Calculated properties

compound & system & method & remark & electron affinity χ [eV] \\
\hline
ordered TiS$_{0.5}$Se$_{1.5}$ & ultrathin sheet, on the lattice of Sn2SSe3 & HSE06 hybrid DFT & - & 4.97 \\
Ge$_{2}$BiSb$_{3}$Te$_{8}$ & ultrathin sheet & DFT (PBE) & doubtful & 4.28 \\
ZrSnS$_{4}$ & ultrathin sheet, -0.5% biaxial strain in its plane & DFT-LDA & - & 6.48 \\
Hf$_{2}$ZrSe$_{6}$ & ultrathin sheet, -1.5% biaxial strain in its plane & DFT (PBE) & - & 5.08 \\